DFT results

At the ωB97M-V//ωB97X-D3(BJ) level, the gas-phase dissociation InMe2(iBu)⁻ → InMe(iBu)⁻ + CH3 (remark: not checked against measurements) shows a D(0 K) of 1.72 eV.
At the r2SCAN meta-GGA level, an O atom (neighbours Zn at 1.84 Å (which has 3 O), Zn at 2.01 Å (5 O), In at 2.18 Å (6 O), In at 2.22 Å (6 O); 3.13 Å from the defect) at an O vacancy (charge +2; the missing O was bonded to 1 Ga and 2 Zn; nearest metals Zn at 2.4 Å, Zn at 2.5 Å, Ga at 2.7 Å, In at 2.9 Å and Ga at 3.4 Å) in amorphous mixed oxide of indium, gallium and zinc in the atomic proportions 5:1:3 (remark: not checked against measurements; a learned potential made the glass; without the cell's charged background, about 0.2 eV higher per unit of positive charge; with the core hole its sign may differ) shows an initial-state contribution to the O 1s binding energy shift from the average over O atoms in the defect-free film of 0.21 eV and an initial-state O 1s core-level binding energy shift relative to the same atom in the defect-free structure of 0.37 eV.
At the BEEF-vdW on rescaled rev-vdW-DF2 geometries level, substitutional O on the Ti site 4.2 Å below the Si-terminated C49-TiSi2(021) surface (axes a < c < b, O relaxes off the site) (remark: the same calculation in rev-vdW-DF2 missed its lab check on pure metals; the real surface would probably be partly covered by its own adatoms) shows a substitution energy of O for Ti (O referenced to gas-phase H2O minus H2, Ti to solid Ti) of 3.71 eV and a ΔE_seg (this site minus the equivalent site at 4.5 Å depth) of 0.09 eV.
According to PBEsol (partly with r²SCAN force constants) + T-matrix and Boltzmann transport, Sn on Al's site in AlSb in F-43m (charge +1, no free-carrier scattering, 1e20 defects/cm³) (remark: the same calculation in r2SCAN missed its lab check on dopants that give free carriers) has a mean rate of pure mass-difference scattering of phonons by defects at 0.5 THz of 0.053 ns⁻¹, a mean rate of pure mass-difference scattering of phonons by defects at 1 THz of 1.7 ns⁻¹, a mean rate of pure mass-difference scattering of phonons by defects at 1.5 THz of 35 ns⁻¹, a mean rate of pure mass-difference scattering of phonons by defects at 2 THz of 19 ns⁻¹ and a mean rate of pure mass-difference scattering of phonons by defects at 3 THz of 5.1 ns⁻¹.
According to scalar-relativistic CCSD(T), an isolated pair of neutral P and Mo atoms (lowest electronic state found, head-on collision, by centre-of-mass energy) (remark: not checked against measurements) has a r_min at 3000 eV of 0.3584 Å.
According to r²SCAN-D4//ωB97X-D3(BJ), the dissociative attachment process e + IrI2 → I⁻ + IrI in the gas phase (remark: not checked against measurements) has a reaction threshold energy from thermochemistry at 0 K of 0.03 eV.
At the RPBE//rev-vdW-DF2 level, CH3C(CH2)NH2* dissociation to CH3C(CH2)NH* + H* on the NiSi(111) surface exposing both Ni and Si shows an activation energy (Ea) relative to the adsorbed reactant state of 1.29 eV and an apparent activation energy relative to the gas-phase reactant of 0.11 eV.
At the PBE0-D3(BJ)//ωB97X-D3(BJ) level, gaseous SnOF (name: fluorooxotin) (remark: not checked against measurements; a ground state's spin is unsure) shows an IP_ad of 10.15 eV.
At the r²SCAN+rVV10 level, the reaction Si-O + NH3 → Si-NH2 + H-O of one molecule with one Si-O bond in phosphosilicate glass with one P to eight Si (modelled as Si32P4O74) (at one 1.65 Å bond picked for a low transition state, with the attacked Si bonded to 4 O, and the leaving O to 1 P and 1 Si at an angle of 153° to the bond, with the molecule beside it, before it reacts) (remark: the glass is a bond-switching model) shows a Bader effective charge of the Si being attacked of 3.26 e, a QTAIM charge of the leaving O atom of -1.60 e, an atoms-in-molecules (AIM) net charge of the molecule's nitrogen of -1.34 e and a partial charge (Bader) on the transferred H of 0.49 e.
At the optB88-vdW//rev-vdW-DF2 level, C2H4 adsorbed on the Co/Si-terminated CoSi(100) surface (remark: the same calculation in rev-vdW-DF2 missed its lab check on binding energies) shows a harmonic free energy of adsorption at 10 Pa and 200 °C of -0.07 eV, a harmonic free energy of adsorption at 10 Pa and 300 °C of 0.17 eV and a harmonic free energy of adsorption at 10 Pa and 400 °C of 0.41 eV.
At the DFT-LDA level, silicon-doped rocksalt Al0.75Sc0.25N, dopant site fraction 12.5%, compensating cation-vacancy site fraction 4.17% (stress-free, Al28Sc12Si6N48 SQS supercell, one configuration) (remark: not checked against measurements) shows an a-axis lattice parameter of 4.124 Å.
At the rev-vdW-DF2 level, the elementary step Pt(CH2)* → Pt* + CH2* on the Si termination of PtSi(011) (cell with b < a < c) (remark: the saddle has no imaginary mode on a rigid slab) shows a Pt–C distance in the transition state, breaking bond of 2.49 Å, a net Bader charge on the adsorbate in the activated complex of -1.32 e and a ZPE(TS) − ZPE(reactant state) of -0.01 eV.
At the LAK on r²SCAN geometries level, an O atom (bonded to 2 Ga and 1 Zn; 3.28 Å from the defect) at an O vacancy (charge +2; the missing O was bonded to 2 Ga and 1 Zn; nearest metals Zn at 2.7 Å, Ga at 2.7 Å, Ga at 3.1 Å, Zn at 3.7 Å and Ga at 3.8 Å) in a-Ga-Zn-O (cation ratio Ga:Zn = 1:1) (remark: such values missed their lab check; a learned potential made the glass) shows a nuclear quadrupole coupling constant C_Q of ¹⁷O of 5.21 MHz.
According to r²SCAN+rVV10//rev-vdW-DF2, an adlayer of TaCp on Si-terminated TaSi2(10-12) (1.53 nm² cell) (remark: not checked against measurements; may be too high, as it was run without spin) has a ΔEf per adsorbate at 0.7 nm^-2 vs. Ta(s), CH4(g), H2(g), mean of 4.03 eV and a ΔEf per adsorbate at 1.3 nm^-2 vs. Ta(s), CH4(g), H2(g), mean of 4.09 eV.
According to ωB97X-D3(BJ), the product complex of the gas-phase reaction HCl + Si(OH)3(Si(OH)3) → SiH(OH)3 + SiCl(OH)3 (singlet; second reactant: a molecular model of an oxygen vacancy, which is an Si-Si bond; surface modeled: silica) has a Si–Cl separation for the bond created by the reaction of 2.06 Å and a Mayer bond order for the silicon–chlorine bond established in the course of the reaction of 1.13.
According to r²SCAN+rVV10, Pca2_1 ZrO2:(La,Ga) with 3.12% La and 3.12% Ga on the cation sublattice and 1.56% charge-compensating V_O on the O sublattice (stress-free, Zr30LaGaO63 SQS supercell, one configuration) has a cell volume per cation of 33.98 Å³ and a mean polar off-site displacement of the anion sublattice from fluorite of 0.281 Å.
According to BEEF-vdW on rev-vdW-DF2 geometries, an ordered monolayer of the thiol C11H22S (R-SH → RS* + H*, R = undec-10-enyl, H* on a surface anion) on clean α-Al2O3(0001) surface (grafting density 5.11 molecules/nm², 1 per simulation cell) (remark: not checked against measurements) has a ΔE_rxn per molecule (vs uncoated surface + gas, negative if favourable) of -1.84 eV.
At the transition-state theory on r²SCAN+rVV10 level, a single Ru adatom on Cu(110) (remark: this method missed its lab check on barriers; the adatom is metastable, as it's lower once it enters or rearranges the surface; the prefactor is assumed, and may be tenfold off) shows a rate constant kex(25 °C) per path for exchange with a surface atom of 320000 s⁻¹, a rate constant kex(100 °C) per path for exchange with a surface atom of 7.8e+06 s⁻¹, a rate constant kex(250 °C) per path for exchange with a surface atom of 3e+08 s⁻¹ and a rate constant kex(400 °C) per path for exchange with a surface atom of 2.3e+09 s⁻¹.
According to ωB97X-D3(BJ), an intermediate of the gas-phase ligand exchange TiF4 + Al(C2H5)3 → Ti(C2H5)F3 + Al(C2H5)2F (singlet, with both the old and the new bonds) has an Al–F separation for the bond created by the reaction of 1.76 Å and a Mayer bond order for the aluminum–fluorine bond established in the course of the reaction of 0.65.
At the r²SCAN + Boltzmann transport with electron-phonon scattering level, α′-Ag3In in Pm-3m (remark: this method missed its lab check on Hall coefficients for a constant mean free path) shows an ordinary Hall coefficient for ωcτ ≪ 1 at 295 K (RH < 0 for electrons) of -0.250 ×10⁻¹⁰ m³/C and a 295 K carrier Hall mobility (phonon scattering only) of 4.4 cm² V⁻¹ s⁻¹.
At the ωB97M-V//ωB97X-D3(BJ) level, the gas-phase dissociation SiCl3(OiPr) → SiCl2(OiPr) + Cl (remark: not checked against measurements) shows a bond dissociation energy at 0 K of 4.90 eV.
At the B2GP-PLYP-D3(BJ)//ωB97X-D3(BJ) level, the gas-phase dissociative electron attachment e⁻ + Si3Cl8 → Si(SiCl3)Cl2⁻ + SiCl3 (parent molecule: octachlorotrisilane) (remark: not checked against measurements) shows a reaction threshold energy from thermochemistry at 0 K of 0.17 eV.
According to PBEsol + Landauer transport, the asymmetric 53° grain boundary (12 -10 -2 3)/(-4 -6 10 13) in hcp Ru with interstitial O (site no. 3 of 161 in order of increasing energy from a machine-learning potential, 0.77 solutes per nm²) (remark: the same calculation in r2SCAN missed its lab check on pure metals' clean boundaries) has a RA_doped − RA_clean of 0.006 fΩ m², a specific resistance of 0.794 fΩ m², an average electron reflection probability on incidence from the (12 -10 -2 3) grain of 52.0 %, an average electron reflection probability on incidence from the (-4 -6 10 13) grain of 59.2 % and a Landauer conductance per unit area of 0.7007 ×10¹⁵ S/m².
According to rev-vdW-DF2, pseudomorphic copper on rhodium (100) (remark: the same calculation in r2SCAN+rVV10 missed its lab check on wetting) has a ΔEf (ML 1) per atom vs. unstrained bulk metal, negative for wetting of -0.35 eV, a formation energy per atom of monolayer 2 relative to the unstrained bulk metal of 0.00 eV, a formation energy per atom of monolayer 3 relative to the unstrained bulk metal of 0.00 eV, a formation energy of the first monolayer per unit area, from the bulk metal and the bare substrate of -0.78 J m⁻², a cohesive energy per atom of the first monolayer on the substrate, including film–substrate bonding, vs. free atoms (positive = bound) of 3.95 eV and a first-monolayer subsurface energy relative to the surface overlayer, per atom (negative if burial is favoured) of 0.66 eV.